Simulation summary

| compound | symmetry | system | method | result |
|---|---|---|---|---|
| marokite-type Mn$_{3}$O$_{4}$ | - | at 300 K | r²SCAN+U | a-axis lattice thermal conductivity of a single 100 nm grain 3.9 W/m·K; lattice contribution to the thermal conductivity along b within one grain of size 100 nm 2.9 W/m·K; c-axis lattice thermal conductivity of a single 100 nm grain 3.5 W/m·K |
| Sr(NH$_{2}$)$_{2}$ | I4$_{1}$/amd, no. 141 | hole carriers | r²SCAN + spin-orbit coupling | absolute Seebeck coefficient S(T = 600 K) at doping level N = 1e+18 cm⁻³ 792 μV K⁻¹; absolute Seebeck coefficient S(T = 600 K) at doping level N = 1e+19 cm⁻³ 594 μV K⁻¹; absolute Seebeck coefficient S(T = 600 K) at doping level N = 1e+20 cm⁻³ 396 μV K⁻¹; absolute Seebeck coefficient S(T = 600 K) at doping level N = 1e+21 cm⁻³ 200 μV K⁻¹ |